Task: estimate the HSE result for SrScInBr6 (space group P-31c, No. 163).
Answer: computed band gap E_g 3.01 eV